{"compound": "Sc2In3YN6", "space_group": "P3m1", "method": "PBEsol", "remark": "doubtful", "m_h* (harmonic average over directions) [m0]": 0.431}
{"compound": "C8Br8O2Te2", "space_group": "P-1", "method": "rVV10", "m_h* (harmonic average over directions) [m0]": 1.292, "G_Hill [GPa]": 6.10, "E_Hill [GPa]": 16.08, "Poisson's ratio (Voigt–Reuss–Hill average)": 0.318}
{"compound": "Ti2BN", "space_group": "Cmcm", "system": "[010] axis strained uniaxially by +3%", "method": "r2SCAN", "electronic density of states near the Fermi level (within about 0.2 eV) [states/eV per atom]": 0.370, "total energy per atom referenced to zero strain [meV/atom]": 8.305, "σ (uniaxial, tension positive) [GPa]": 8.599}
{"compound": "monoclinic CaGe2O5", "method": "HSE06", "lattice parameter along the a axis [angstrom]": 6.585, "b [angstrom]": 8.786, "c-axis length [angstrom]": 6.905, "theoretical density [g cm⁻³]": 4.811, "mean distance to the closest neighbouring atom [angstrom]": 1.835, "∠(a, c) of the conventional cell [°]": 113.5, "experiment": "CaGe2O5 (phase not stated): density 4.86 g/cm³"}
{"compound": "Zn2V3MnO8", "space_group": "R-3m", "system": "+1.5% biaxial strain in the (0001) plane, other dimensions held", "method": "PBEsol", "mean distance to the closest neighbouring atom [angstrom]": 1.992, "minimum first-shell distance around V [angstrom]": 2.007, "longest V bond length in the first coordination shell [angstrom]": 2.031}
{"compound": "lanthanum iridium indium silicide La2Ir3InSi4", "space_group": "P-4m2", "system": "at 1.5 GPa", "method": "r2SCAN", "V/N [Å³ per atom]": 18.5}
{"compound": "Mn2CrSiS6", "space_group": "R3", "system": "keeping the Mn2CrGeS6 lattice", "method": "HSE06", "magnetic moment per atom [μB per atom]": 1.20}
{"compound": "NiTa2Cl12", "space_group": "P-1", "system": "-3.6% uniaxial strain along [100], other dimensions held", "method": "LDA", "maximum atom-resolved spin moment [Bohr magnetons]": 1.337}
{"compound": "C16H10HgN4O2", "space_group": "P-1", "method": "r²SCAN+D3(BJ)", "CBM effective mass [m0]": 1.05}
{"compound": "titanium telluride Ti7Te", "space_group": "Fm-3m", "system": "keeping the Zr7Te lattice", "method": "MACE-MPA-0 (machine-learned potential)", "G_Hill [GPa]": 8.82, "E_Hill [GPa]": 21.75, "stiffness matrix element C11 [GPa]": 17.19, "stiffness matrix element C12 [GPa]": 11.74, "stiffness matrix element C44 [GPa]": 18.31, "Poisson's ratio (Voigt–Reuss–Hill average)": 0.233}
{"compound": "calcium nickel oxide Ca2NiO4", "space_group": "I4/mmm", "system": "AFM, alternating (101) planes", "method": "r2SCAN", "electronic density of states near the Fermi level (within about 0.4 eV) [states/eV per atom]": 0.692, "maximum atom-resolved spin moment [Bohr magnetons]": 0.178, "total energy minus that of the run with ferromagnetic starting moments [meV per Ni atom]": -59.86}
{"compound": "cadmium beryllium sulfide Cd4BeS5", "space_group": "R3m", "method": "r2SCAN", "theoretical density [g cm⁻³]": 4.428, "mean distance to the closest neighbouring atom [angstrom]": 2.410, "lattice parameter along the a axis [angstrom]": 4.008, "c-axis length [angstrom]": 50.06, "average distance from the Be site to its 4 nearest neighbors [angstrom]": 2.302}